Calculated properties

Crystal	Case	Functional	Remark	¹⁷O QCC (C_Q) [MHz]	Electric field gradient asymmetry parameter
amorphous InGaZnO4 of low density (5.24 g/cm³)	O atom (bonded to 2 Ga and 1 Zn; 3.05 Å from the defect) at interstitial H (charge -1; as H on metal; nearest metals Zn at 1.7 Å, Zn at 1.8 Å, Zn at 3.5 Å, Ga at 3.6 Å and In at 3.7 Å)	r2SCAN meta-GGA	such values missed their lab check; a learned potential made the glass; usually not the lowest form at this charge; includes a lasting rearrangement of the glass	3.81	0.66